PdNiY3 (C2/m, No. 12) | r²SCAN | density: 6.06 g/cm³ | energy above competing phases: 0 meV/atom | cohesive energy: 4.75 eV/atom | states at Fermi level: 0.72 per eV per atom
PbAl2O7B2 (R-3c, No. 167) | r²SCAN | net moment: 0.0 μB/atom
Al6BaLi4O12 (I-43m, No. 217) | r²SCAN | volume: 13 Å³/atom
Zn7BiO3F13 (P-1, No. 2) | r2SCAN+rVV10 | net moment: 0.0 μB/atom
Y3Ge5Br(010) surface (Cmcm, No. 63) | r2SCAN+rVV10 | surface energy: 0.2 J/m2
AlZn3Ir4Os4Ta3Ti (P-43m, No. 215) | r²SCAN | shear modulus: 138 GPa | Young's modulus: 354 GPa
NbSiAs (P4/nmm, No. 129) | r²SCAN | bulk modulus: 160 GPa
In3Zn7Mg2Li3Se2S13 (P1, No. 1) | r2SCAN+rVV10 | volume: 21 Å³/atom
Sn4Y15Cs3Se14 (P-1, No. 2) | r²SCAN | net moment: 0.0 μB/atom
InOs3Sc4(130) surface (Cmmm, No. 65) | r²SCAN | surface energy: 1.9 J/m2
Pt2Ti4B9 (P3m1, No. 156) | r²SCAN | density: 7.94 g/cm³ | energy above competing phases: 120 meV/atom | cohesive energy: 6.55 eV/atom | states at Fermi level: 0.17 per eV per atom
Bi2PbO4 (C2, No. 5) | optB86b-vdW | volume: 18 Å³/atom